Simulation summary

compound & space group & system & method & result \\
\hline
Sr₂Zn₃Ga₄Pb & P4̄m2 & +0.8% uniaxial strain along [110] & WC & average DOS within approximately ±0.2 eV of the Fermi level 0.337 states/eV per atom \\
Ba2Pd2SeS3 & P-1 & - & MACE-MPA-0+D3(BJ) (machine-learned potential) & isotropic aggregate VS 1.784 km/s; ΘD (elastic) 202.8 K \\
Mg₃SiO & Imma & - & r²SCAN & formation enthalpy -1.14 eV atom⁻¹ \\
Fe₂Co₃Sn & P3̄m1 & - & PBEsol & cell volume per atom 12.2 A^3/atom \\